With r²SCAN, we obtain for an In atom (bonded to 5 O; to 6 O without the defect; 2.49 Å from the defect) at an O vacancy holding one H (charge +1; as H on metal; the missing O was bonded to 2 In and 2 Ga; nearest metals Ga at 1.8 Å, Ga at 2.1 Å, In at 2.5 Å, In at 2.6 Å and In at 3.6 Å) in amorphous indium gallium zinc oxide with an atomic ratio of In:Ga:Zn = 3:2:1 (remark: not checked against measurements; a learned potential made the glass; without the cell's charged background, about 0.2 eV higher per unit of positive charge; with the core hole its sign may differ) an initial-state In 1s binding-energy shift (relative to its element's mean in the defect-free film) of 0.47 eV and an initial-state In 1s binding-energy shift (relative to the same atom without the defect) of 0.40 eV.

With r2SCAN on r2SCAN+rVV10 geometries, we obtain for a W atom (in Cl4W; bonded to 4 Cl, and to 4 Al of the surface) of the adsorbed product of the step WCl5 → WCl4* + Cl* on bare Al(111) (coverage 0.91 per nm²) (remark: the product may have lower forms) a Bader charge of W (ground state) of -0.07 e, a Bader charge of W (with the core hole, counting its charge) of -0.27 e, a local spin moment of W (ground state) of 0.97 μB, a local spin moment of W (with the core hole) of 0.88 μB and an adsorbate's gain of Bader electrons with the core hole (which overstates the charge transfer) of 1.03.

With r2SCAN+rVV10, we obtain for the removal of one surface atom as H2O(g) on rearranged form of α-cristobalite SiO2(101) with NH2, after adsorbing 1.2 HCl per nm² (1.63 nm² cell) (remark: not checked against measurements; an upper bound; the surface is metastable, as it has a lower form) a removal energy (at the easiest site found, with any ligands taken from the surface) of 4.16 eV.

Calculations on an N atom (in C6H18N3Zr; bonded to 2 C and Zr, and to Zr of the surface) of the adsorbed product of the step O-H* + Zr(NMe2)4 → O-Zr(NMe2)3* + HNMe2 on hydroxylated m-ZrO₂(001) slab with 7.5 bridge-bonded OH per nm² of surface (coverage 0.93 per nm²) with r2SCAN ΔSCF on r2SCAN+rVV10 geometries (remark: not checked against measurements; the product may have lower forms) yield a core-level N 1s binding-energy shift (relative to N bonded to 2 C and Zr in gaseous Zr(NMe2)4) of -0.04 eV, an initial-state part of the N 1s shift (relative to N bonded to 2 C and Zr in gaseous Zr(NMe2)4) of 0.96 eV and a final-state (screening) part of the N 1s shift (relative to N bonded to 2 C and Zr in gaseous Zr(NMe2)4) of -1.00 eV.

Calculations on the reaction Ru(dmbd)(CO)3* → Ru(CH3C(CH2)C(CH2)CH2)(CO)3* + H* on Al-terminated RuAl(100) precovered with 6.2 CH3 per nm² (1.61 nm² cell, dmbd: 2,3-dimethylbutadiene) with RPBE//rev-vdW-DF2 (remark: the barrier may be too high, as the path starts above the reactants' lowest state) yield an energy of the transition state relative to the gas-phase reactant of 4.83 eV.

Calculations on F diffusion along the coincidence interface of Ir(111) with Si-terminated 3C-SiC(111) (matched at 4:3 surface cells, rotated by 30°, SiC strained by 1.9% and 1.9%) with r²SCAN (remark: this method missed its lab check; an idealized interface) yield an activation energy including any defect formation (along [-101]) of 2.30 eV, an activation energy including any defect formation (along [1-21]) of 2.30 eV, an activation energy in the easiest direction minus the bulk's of -0.63 eV and an activation energy in the easiest direction minus the bulk's, plus the segregation energy of -3.25 eV.

Calculations on gaseous WOBr2 (name: dibromooxotungsten) with G0W0@ωB97X-D3(BJ)//ωB97X-D3(BJ) (remark: not checked against measurements; a ground state's spin is unsure) yield a binding energy of occupied level 1 (counted from the highest, with levels of like energy grouped) of 8.6 eV, a binding energy of occupied level 2 (counted from the highest, with levels of like energy grouped) of 9.9 eV, a binding energy of occupied level 3 (counted from the highest, with levels of like energy grouped) of 11.3 eV, a binding energy of occupied level 4 (counted from the highest, with levels of like energy grouped) of 11.5 eV, a binding energy of occupied level 5 (counted from the highest, with levels of like energy grouped) of 11.7 eV and a binding energy of occupied level 6 (counted from the highest, with levels of like energy grouped) of 11.7 eV.

With r2SCAN + harmonic transition-state theory, we obtain for an extra F atom in amorphous Ta50N32O18 (mean over cells, no tunneling) (remark: not checked against measurements; a site's energy may be too low, if the glass itself settled; a cell of the glass isn't fully settled; the settled glass's own saddles weren't calculated, which makes the barrier unsure; a most stable site has a host atom moved to another place, and a lower one may have been missed; for H in metallic glasses such barriers are mostly above the measured ones; a learned potential made the glass; may be off by several orders of magnitude) a log10 of the diffusivity in m²/s (25 °C) of -59.8, a log10 of the diffusivity in m²/s (100 °C) of -49.2 and a log10 of the diffusivity in m²/s (400 °C) of -30.2.

Calculations on the reaction Al(Me-amd)(CH3)* → Al(CH3)* + Me-amd* on Al/Cu-terminated η2-CuAl(001) (axes b < c < a) (Me-amd: N,N'-dimethylacetamidinate) with r2SCAN+rVV10//rev-vdW-DF2 (remark: the same calculation in rev-vdW-DF2 missed its lab check; the saddle has no imaginary mode on a rigid slab) yield an activation barrier from the adsorbed reactant of 1.12 eV.

With rev-vdW-DF2, we obtain for (CH₃)₃CN_ad on the Si termination of tetragonal MoSi₂(112) already bearing N adatoms at an areal density of 7.3 nm⁻² (1.24 nm² cell) (remark: this method missed its lab check on clean surfaces; the surface itself rearranges; an adsorbed state may be short-lived; the layer has a lower arrangement that the search missed; may include a further rebuilding of the surface) a formation energy (against CH4(g), NH3(g) and H2(g)) of 1.88 eV.

Calculations on Ge on P's site at the In core of the 90° Shockley partial in InP (space group F4̄3m) (Burgers vector 1/6⟨112⟩, line along ⟨110⟩, glide plane (111), core structure: glide set, with the double-period reconstruction, one defect per 16.7 Å of line) with r²SCAN yield a distance from Ge to its nearest atom (at the core, charge +1) of 2.60 Å, a Löwdin charge of Ge (at the core, charge +1) of -0.30 e, a distance of its best site from the core's centre (charge +1) of 0.3 Å and an excess Voronoi volume of its best site in the clean core (charge +1) of 0.9 %.

With r2SCAN ΔSCF, we obtain for an In atom (neighbours O at 2.08, 2.10, 2.14, 2.27 and 2.36 Å; nearest metal Zn at 3.00 Å) in amorphous In-Ga-Zn oxide (In:Ga:Zn = 1:3:6) (defect-free, quenched sample 6) (remark: not checked against measurements; a learned potential made the glass) a core-level In 3d binding-energy shift (relative to its element's mean in the defect-free film) of 0.41 eV.